Calculated properties

At the CCSD(T)//ωB97X-D3(BJ) level, AlHCl2 → AlHCl + Cl (gas phase) (remark: not checked against measurements) shows a bond dissociation energy at 0 K of 5.06 eV.
According to r2SCAN+rVV10, one N2 molecule in a-SiBCN containing 8 at.% H (Si28B24N54C8H10 cell) (at one cell's lowest site, centred 3.09 Å from the nearest atom of the undisturbed glass, closest contact N to H 2.66 Å) (remark: not checked against measurements; the glass is a bond-switching model; bonds of the glass change; for the intact gas, which may also react with the glass; counted from a lower form of the glass) has a solution energy (from the free gas, negative if bound) of -0.33 eV and a zero-point correction to the solution energy of 0.03 eV.
According to r2SCAN-D4/SMD//B3LYP-D4, wet-chemical scission of the titanium silicate model compound Ti(OH)3–OSi(OH)3 at its Ti–O linkage by HF combined with H3O⁺ in aqueous medium (3 further explicit waters, etchant at 1 mol/L, its parts already together, a path on which the metal first binds the new group) (remark: this method missed its lab check; includes the metal's uptake of water; the metal may hold too few waters; forms with a further bridge, which can be much lower, were left out) has a Gibbs energy of the reactant complex relative to the separated reactants (25 °C) of -15.3 kJ/mol, a Gibbs energy of the first intermediate relative to the separated reactants (with the bond whole and a new group other than water on the metal, 25 °C) of -45.9 kJ/mol, a Gibbs energy of the second transition state relative to the separated reactants (H transfer, 25 °C) of -24.7 kJ/mol, a Gibbs energy of the second intermediate relative to the separated reactants (with the bond whole and a new group other than water on the metal, 25 °C) of -21.5 kJ/mol, a Gibbs energy of the third transition state relative to the separated reactants (Ti-O breaks, 25 °C) of -14.0 kJ/mol and a Gibbs energy of the product complex relative to the separated reactants (25 °C) of -21.8 kJ/mol.
At the rev-vdW-DF2 on r2SCAN+rVV10 geometries level, one Ar atom in amorphous Si2N2O network (at one cell's lowest site, centred 3.21 Å from the nearest atom of the undisturbed glass, closest contact Ar to O 3.23 Å) (remark: not checked against measurements; a learned potential made the glass) shows a solution energy (from the free gas, negative if bound) of -0.27 eV.
At the transition-state theory on rev-vdW-DF2//r2SCAN+rVV10 level, the reaction [C4H9S]* + MoO2Cl2 → Cl* + [C4H9S]MoO2Cl at a full inhibitor layer of butanethiol (bound by BuSH → C4H9S* + ½ H2; 5.4 per nm²) on Pt(111) (clean surface) (1.67 nm² cell, gas at 10 Pa) (remark: not checked against measurements; from a constrained structure, not a true saddle; the top may be a constrained point on the way into the layer; with estimated vibrations) shows a log10 of the net rate per site in s⁻¹, ignoring competing reactions (250 °C) of -16.5, a log10 of the net rate per site in s⁻¹, ignoring competing reactions (400 °C) of -12.9 and a log10 of the net rate per site in s⁻¹, ignoring competing reactions (550 °C) of -10.6.
According to ωB97M-V//ωB97X-D3(BJ), the gas-phase dissociation nPrOH → CH3CH2CH2O + H (parent molecule: 1-propanol) (remark: not checked against measurements) has a bond dissociation energy at 0 K of 4.33 eV.
At the HSE06-D3(BJ)//r2SCAN+rVV10 level, the etch step (*Si)2SiF2 + HF(g) + HF(g) → (*Si)SiF3 + *SiH + HF(g) (HF breaking the Si-Si back bond, with a second HF as the proton's relay; once the site has reacted with 1 HF) on (2×1)-reconstructed Si(100) carrying one H on every dimer atom (1.18 nm² cell) (remark: r2SCAN+rVV10 missed its lab check on barriers; other bonds change too) shows an activation barrier (from the adsorbed state) of 1.81 eV, a transition-state energy (relative to the separated reactants) of 1.21 eV and a reverse barrier (from the adsorbed products) of 2.49 eV.
According to rev-vdW-DF2, CCHCHCHCC(a) → CCHCHCHC(a) + C(a) on the rhodium (111) surface has a C-C distance in the transition state (breaking bond) of 1.97 Å, a magnitude of the transition state's imaginary frequency (rigid slab) of 326 cm-1, a net Bader charge on the adsorbate in the transition state of -0.78 e and a zero-point correction to the forward barrier of -0.08 eV.
At the transition-state theory on r2SCAN+rVV10 level, the reaction O-H* + Hf(OtBu)4 → O-Hf(OtBu)3* + tBuOH (Hf(OtBu)4 = tetrakis(tert-butoxo)hafnium) on a-TiO2 with a surface OH coverage of 4.1 per nm² (1.46 nm² cell, gas at 10 Pa) (remark: this method missed its lab check on sticking probabilities; an upper limit; crowded by its periodic images; no saddle was found; one patch of a glass that a learned potential made; the path is probably at a poor site) shows a log10 of the net rate per site in s⁻¹, ignoring competing reactions (150 °C) of 4.0, a log10 of the net rate per site in s⁻¹, ignoring competing reactions (250 °C) of 4.0, a log10 of the net rate per site in s⁻¹, ignoring competing reactions (350 °C) of 4.0 and a log10 of the net rate per site in s⁻¹, ignoring competing reactions (450 °C) of 4.0.
According to B3LYP-D4/C-PCM, the second intermediate in the aqueous cleavage of the Si-O bond of Si(OH)3-OSiH3 (a cluster model of SiO2) by water (helped by H2PO4⁻) (3 further explicit waters, etchant at 1 mol/L, associative path; at this point: adduct) has a Si-O distance (bond to the leaving group) of 1.775 Å.
At the ωB97M-V//PBE0-D3(BJ) level, the gas-phase reaction SePhCl → SeCl + Ph (remark: not checked against measurements) shows a bond dissociation enthalpy at 298 K of 302.9 kJ/mol, a Gibbs energy of reaction at 298 K and 1 bar of 255 kJ/mol, a Gibbs energy of reaction at 500 K and 1 bar of 222 kJ/mol and a Gibbs energy of reaction at 700 K and 1 bar of 188 kJ/mol.
According to r2SCAN+rVV10, one Ne atom in hydrogen-free a-SiOC containing 9 at.% carbon (Si42C10O64 cell) (at one cell's bottleneck, in a ring of 7 Si and 7 O atoms, centred 2.28 Å from the nearest atom of the undisturbed glass, closest contact Ne to O 2.43 Å, at the transition state) (remark: the glass is a bond-switching model) has a Bader charge of Ne of -0.03 e, a largest displacement of an atom of the glass of 0.16 Å and a strain energy of the glass of 0.07 eV.
According to PBEsol on rescaled r2SCAN geometries, a free-standing 1.52 nm diameter [110] nanowire of RuAl (space group Pm-3m) (58 atoms per repeat, as Al29Ru29, 300 K, current along the wire) (remark: not checked against measurements; functionals differ widely on its moments; the k-mesh may miscount a channel) has a ballistic conductance (Fermi level shifted by -0.2 eV) of 13.5 G₀, a ballistic conductance (Fermi level shifted by -0.1 eV) of 13.6 G₀, a ballistic conductance (Fermi level shifted by +0.1 eV) of 11.5 G₀ and a ballistic conductance (Fermi level shifted by +0.2 eV) of 12.5 G₀.
According to PBEsol, Zn substituting for Cu in copper dialuminide (CuAl2) (space group I4/mcm, no. 140) (remark: not checked against measurements) has a formation energy relative to that of Zn's most stable site (extreme Cu-rich limit, where a native defect costs no energy) of 0.74 eV, a formation energy relative to that of Zn's most stable site (extreme Al-rich limit, where a native defect costs no energy) of 0.00 eV and a formation energy relative to that of Zn's most stable site (chemical potentials midway between their two extremes) of 0.07 eV.
According to r2SCAN on HSE06 geometries, S on O's site in α-quartz SiO2 (space group P3221) (charge +1, spin 1/2, about C1 symmetry, nucleus: O with 2 Si at 1.62 Å, 3.31 Å from the atom with the most spin) (remark: in a test radical the isotropic part was over 25% off the all-electron value) has an isotropic ¹⁷O hyperfine coupling a of -6.82 MHz and an axial ¹⁷O hyperfine coupling b (A∥ = a + 2b) of -2.55 MHz.
According to r²SCAN, O-site N in amorphous In-Zn mixed oxide ([In]:[Zn] = 1:5) (at an O site originally bonded to Zn at 2.00 Å, Zn at 2.11 Å, In at 2.15 Å, In at 2.21 Å, Fermi level at the conduction band minimum, against ½N2 and ½O2) (remark: a learned potential made the glass; not checked against measurements, and a related check on crystals missed; one site in one model) has a formation energy (charge +1) of 4.88 eV and a formation energy (charge -1) of 4.45 eV.
At the HSE06 on r2SCAN geometries level, a Ga atom (bonded to 4 O; 2.79 Å from the defect) at an O vacancy (charge 0; the missing O was bonded to 2 In, 1 Ga and 1 Zn; nearest metals In at 1.6 Å, In at 2.0 Å, Zn at 2.5 Å, Ga at 2.8 Å and Zn at 3.6 Å) in amorphous In-Ga-Zn oxide (In:Ga:Zn = 5:1:3) (remark: such values missed their lab check; a learned potential made the glass) shows a quadrupole coupling C_Q of ⁷¹Ga of 18.1 MHz.
According to transition-state theory on rev-vdW-DF2//r2SCAN+rVV10, the reaction Hf(NMe2)4 → Hf(NMe2)3* + NMe2* (Hf(NMe2)4 = tetrakis(dimethylamido)hafnium) at a full inhibitor layer of aniline (bound by aniline → C6H6N* + ½ H2; 1.9 per nm²) on Ru(0001) (clean surface) (1.57 nm² cell, gas at 10 Pa) (remark: not checked against measurements; from a constrained structure, not a true saddle; with estimated vibrations) has a log10 of the rate constant of the reaction from the adsorbed state in s⁻¹ (250 °C) of -2.1.
At the RPBE//rev-vdW-DF2 level, the reaction SiI2N(CH3)2* → N(CH3)2* + SiI2* on Si-terminated Mo3Si(110) (remark: not checked against measurements) shows a reaction energy (each species adsorbed separately) of 0.49 eV.
According to r2SCAN+rVV10, perovskite-phase GdAlO3 (stress-free, space group Pnma, pseudocubic axes a ≤ b ≤ c) (remark: not checked against measurements) has a mean bond angle at the anions that join octahedra of 155.4 degrees and a largest deviation of a cell angle from 90° of 0.8 degrees.
At the PBEsol ΔSCF on r2SCAN+rVV10 geometries level, a surface O atom (bonded to 2 Al, and to Si of the adsorbate; 0.4 Å above the adsorbate-free surface's top heavy atom) beside reacted SiMe3(OH) (split into C2H7OSi (on Al and O) and CH3 (on Al)) on bare α-Al2O3(0001) (coverage 0.73 per nm²) (remark: its lab check passed, but had no case like this; other products may be lower) shows a core-level O 1s binding energy (from the vacuum level of the adsorbate-free surface, calibrated to one measured line) of 536.81 eV and a core-level O 1s binding-energy shift (relative to the substrate's own line) of 1.35 eV.
At the HSE06-D3(BJ)//r2SCAN+rVV10 level, the reaction O-H* + HfCp(NMe2)3 → O-Hf(C5H5)(NMe2)2* + HNMe2 (HfCp(NMe2)3 = (cyclopentadienyl)tris(dimethylamido)hafnium) at a full inhibitor layer of benzenethiol (bound by PhSH + OH* → C6H5S* + H2O; 4.2 per nm²), less one molecule per cell, on a-HfO2 with a surface OH coverage of 6.7 per nm² (1.19 nm² cell) (remark: not checked against measurements; a surface atom is drawn up, over an unknown barrier; one patch of a glass that a learned potential made) shows a reaction energy (from the separated reactants to the adsorbed products) of -0.85 eV and a reaction energy (from the separated reactants to the separated products) of -0.45 eV.
According to rev-vdW-DF2, the Ni(CO)4 adsorbate on the NiAl(110) slab with mixed Al–Ni termination and a pre-existing Al adlayer of 12.8 atoms/nm² (0.94 nm² cell) (remark: this method missed its lab check on clean surfaces; the surface itself rearranges; an adsorbed state may be short-lived; it binds differently on the clean surface) has a change in adsorption energy from the clean surface (positive if weaker) of -0.26 eV.
At the PBE0-D3(BJ) level, gaseous Sb(SiH3)3 shows a Sb-Si distance (centre to ligand) of 2.566 Å, an intrinsic atomic orbital charge on the central Sb of -0.03 e and a Bader charge on the central Sb of -0.22 e.